PET-MAD-S 1.6 (machine-learned potential) run on CsNaLiTaS4 (I-4, No. 82) finished: bulk modulus = 25 GPa
mBJ run on MgSn3O4 (I4mm) finished: mean electron effective mass = 0.38 electron masses
r2SCAN run on beta-BaHfP2O8 finished: mean electron effective mass = 0.75 electron masses
r2SCAN run on SrThCl6 (R-3), +0.75% shear strain between [11-20] and [0001] finished: mean distance to the nearest neighbour = 2.722 Å, shortest distance from Cl to its first shell of neighbours = 2.695 Å, longest distance from Cl to its first shell of neighbours = 2.913 Å
PBEsol on HSE06 bands+SOC run on Ba2HfS2Te2 (I4/mmm) finished: electron mobility at 300 K (mean over directions) = 53.48 cm²/(V s), electron mobility at 300 K (in the basal plane) = 80.15 cm²/(V s), electron mobility at 300 K (along c) = 0.123 cm²/(V s), hole mobility at 300 K (mean over directions) = 82.49 cm²/(V s), hole mobility at 300 K (in the basal plane) = 64.96 cm²/(V s), hole mobility at 300 K (along c) = 117.6 cm²/(V s)
PBEsol run on tetragonal SrCuO2, +3.6% uniaxial strain along [110] finished: electron-phonon coupling constant λ = 0.167, electrons' mean free path at 300 K = 16.35 nm
AM05 run on B2 RuAl (Pm-3m) (remark: without LO-TO splitting) finished: highest zone-center phonon frequency = 329 cm⁻¹
HSEsol run on In2AlNAs2 (P3m1, No. 156) finished: volume = 21.2 Å³ per atom
PBEsol run on Zr4Ti2O3 (C2/m) finished: density of states within about 0.4 eV of the Fermi level = 0.440 states/eV per atom, shear modulus (Hill average) = 90.39 GPa, Young's modulus (Hill average) = 231.6 GPa, highest zone-centre vibration of the computed cell = 461.4 cm⁻¹, energy of mixing from Ti2O and Zr2O in the P-3m1 structure = 58.36 meV/atom, Poisson's ratio (Hill average) = 0.281
r2SCAN run on intermetallic CrIr (Pmma, No. 51) finished: volume = 12.8 Å³ per atom
vdW-DF3-opt2 run on cesium aluminum silicide (CsAlSi) (P63/mmc, No. 194) finished: formation energy = -0.06 eV per atom
rVV10 run on cinnabar (HgS), -0.8% biaxial strain in the (11-20) plane finished: lowest optical phonon at the zone centre (negative if imaginary) = 35.80 cm⁻¹
HSE06 run on AgCuAl2O4 (P-6m2), -1% biaxial strain in the (0001) plane finished: calculated band gap = 2.46 eV
vdW-DF-cx run on ordered LuSi0.5Ge0.5S (P-4m2, No. 115) finished: density of states within about 0.4 eV of the Fermi level = 0.297 states/eV per atom
rev-vdW-DF2 run on LaLuS3 (Cmcm) finished: mean electron effective mass = 0.52 electron masses
LDA run on Ba3STe2 (P-3m1, No. 164) finished: formation energy = -1.92 eV per atom
PBEsol run on intermetallic BaCuZnAl (R3m, No. 160) finished: bulk modulus = 49 GPa
PBEsol run on LuTaN2O (Pmc21, No. 26) finished: transverse speed of sound in a polycrystal = 2.951 km/s, elastic Debye temperature = 424.2 K
HSE06 run on intermetallic Ca2PdRh (Fm-3m, No. 225) finished: Poisson's ratio (Hill average) = 0.340, longitudinal speed of sound in a polycrystal = 4.072 km/s, transverse speed of sound in a polycrystal = 2.007 km/s, elastic Debye temperature = 244.4 K
r2SCAN run on w-BN (P63mc), +3.38% shear strain between [1-100] and [11-20] finished: lowest optical phonon at the zone centre (negative if imaginary) = 485.6 cm⁻¹, mean electronic relative permittivity = 4.466, long-wavelength refractive index (mean over directions) = 2.113 [experimental value: unstrained BN (zincblende, F-43m): electronic permittivity 4.5, refractive index 2.117 (visible range)]
PET-MAD-S 1.6 (machine-learned potential) run on magnesium silver iodide (MgAgI3) (R-3, No. 148) (remark: without LO-TO splitting) finished: highest zone-center phonon frequency = 229 cm⁻¹
GFN1-xTB (tight binding) run on zinc-blende BeTe, +6.75% shear strain between [110] and [001] finished: energy relative to the unstrained cell = 22.74 meV/atom, shear stress = 5.063 GPa
r2SCAN run on MgZnTh2N4 (Pmm2) finished: lattice constant a = 3.689 Å, lattice constant b = 4.230 Å, lattice constant c = 8.060 Å, density = 8.050 g/cm³, mean distance to the nearest neighbour = 2.242 Å
PBEsol run on ordered AlP0.5Sb0.5 (C2/m, No. 12), on the lattice of Ga2PSb finished: mean distance to the nearest neighbour = 2.625 Å, mean distance from the Al site to its 3 nearest neighbours = 2.537 Å
MN12-SX run on calcium lanthanum niobium oxide (Ca2LaNbO6) (I4/m, No. 87) finished: calculated smallest direct gap = 4.863 eV
r2SCAN run on intermetallic Ba2ZnAl (R3m, No. 160) finished: resistivity from phonons at 300 K (in the basal plane) = 95.98 μΩ cm, resistivity from phonons at 300 K (along c) = 204.7 μΩ cm, electron-phonon coupling constant λ = 0.699, electrons' mean free path at 300 K = 2.913 nm
HISS+SOC run on lithium uranium oxide (Li2UO4) (I4/mmm, No. 139) finished: calculated smallest direct gap = 4.926 eV
PET-OMAD-S (machine-learned potential) run on ordered In0.5Al0.5P0.25Sb0.5As0.25 (C2, No. 5), on the lattice of Ga2Al2PSb2As finished: lowest optical phonon at the zone centre (negative if imaginary) = 31.46 cm⁻¹
r2SCAN+rVV10 run on Al4BAs5 (R3m, No. 160) finished: formation energy = -0.37 eV per atom
LDA run on intermetallic Pd5Ag (P4/mmm, No. 123) finished: density of states within about 0.2 eV of the Fermi level = 1.753 states/eV per atom
MACE-MPA-0 (machine-learned potential) run on YSi2TaO8 (I-4m2, No. 119) finished: formation energy = -3.11 eV per atom
r2SCAN run on In3GaS3Se3 (R3), -1% biaxial strain in the (0001) plane finished: volume = 22.7 Å³ per atom